Calculations on a Zn atom (bonded to 5 O; 3.91 Å from the defect) at an O vacancy holding one H (charge +1; as H on metal; the missing O was bonded to 2 In and 1 Ga; nearest metals Ga at 1.8 Å, In at 2.2 Å, In at 3.0 Å, Ga at 3.7 Å and Ga at 3.7 Å) in InGaZnO4 in the amorphous phase with LAK on r²SCAN geometries (remark: such values missed their lab check; a learned potential made the glass) yield a quadrupole coupling C_Q of ⁶⁷Zn of 15.3 MHz.